First-principles data

According to r2SCAN, Mg2RhO2(BO3) [Pbam] has an energy above the convex hull of 0.0 meV atom⁻¹, a crystal binding energy relative to isolated atoms of 5.63 eV/atom and a volumetric mass density of 4.64 g/cm^3.
At the r2SCAN shifted to the HSE06 gap level, Np2BrF6 [C2/m] shows a high-frequency dielectric constant ε_∞ of 21.3, an optical constant n at 589 nm of 1.75, an optical birefringence (λ → ∞) of 5.791, a Δn(589 nm) of 0.418, a lowest photon energy with direct absorption coefficient α_dir ≥ 1 μm⁻¹ of 0.33 eV and a calculated E_onset − E_g of 0.07 eV.
At the r2SCAN level, SrPt12B6 [R-3m] shows a formation energy of -0.35 eV/atom.
At the r2SCAN+rVV10 level, C12H12CoS [C2] shows a bulk modulus B_0 of 12 GPa.
According to r2SCAN+rVV10, Cs2Mg3GeAs4 [C222] has an average Bader volume per Cs atom of 38.0 Å^3, an average Bader volume per Mg atom of 6.8 Å^3, an average Bader volume per Ge atom of 19.6 Å^3 and an average Bader volume per As atom of 41.8 Å^3.
According to r2SCAN, Nb2PtSn [P4/mmm] has an average QTAIM charge of Nb of 0.79 e, an average QTAIM charge of Pt of -1.57 e and an average QTAIM charge of Sn of -0.01 e.
At the r2SCAN level, Y5Zr [Amm2] shows an average Bader volume per Y atom of 28.0 Å^3 and an average Bader volume per Zr atom of 45.6 Å^3.
According to r2SCAN, Y2ScAs2 [P4/mbm] has a logarithmic derivative of the magnetic moment with respect to volume of 1.85 and an inverse volume compressibility of 83.0 GPa.
According to r2SCAN+rVV10, Cu3ReCl2F6 [C2/m] has a site-resolved magnetic moment (Re) of 1.32 Bohr magnetons.
According to r2SCAN, Sr2PtTeO6 [C2/m] has a calculated minimum vertical gap between the valence and conduction bands of 2.01 eV and a calculated E_g (with SOC) of 2.00 eV.
At the r2SCAN+rVV10 level, BaAgSe2 [P4/mmm] shows a wavelength at the reflectance minimum of 470 nm and a reflectivity at the dip of 11 %.
At the r2SCAN level, Sc2Rh4ZnIn [R-3m] shows a modulus of rigidity (G) of 72.6 GPa, a tensile modulus of 190 GPa, a Poisson ratio of 0.31, a volumetric mass density of 9.08 g/cm^3, an inverse volume compressibility of 166 GPa and an A_U of 0.09.
At the r2SCAN+U shifted to the HSE06 gap level, Cs2UI2Br4 [I4/mmm] shows a lowest photon energy with direct absorption coefficient α_dir ≥ 1 μm⁻¹ of 3.03 eV, a calculated E_onset − E_g of 0.04 eV, a lowest photon energy with direct absorption coefficient α_dir ≥ 10 μm⁻¹ of 5.00 eV, an absorption coefficient at 589 nm from direct transitions of 0.00 per μm and an ideal solar cell efficiency for a 0.5 μm thick absorber with direct absorption only of 2.6 %.
According to r2SCAN, Y2Ir2Zn [C2/c] has a Re(ε) at 633 nm of 1.3 and an imaginary part of the dielectric constant at a wavelength of 633 nm of 19.
According to r2SCAN shifted to the HSE06 gap, TmScO2Se [P21/m] has a refractive index at 589 nm nearly parallel to a* of 2.31, an index of refraction along b at a wavelength of 589 nm of 2.35 and a refractive index at 589 nm at 3° to the c axis of 2.49.
At the r2SCAN level, RhPtSn [P63/mmc] shows an average QTAIM charge of Rh of -0.45 e, an average QTAIM charge of Pt of -0.54 e and an average QTAIM charge of Sn of 0.98 e.